* NbWS4 (Cm, No. 8), two-dimensional (2D) nanosheet, N = 2 layers: r2SCAN+D3(BJ) work function 6.09 eV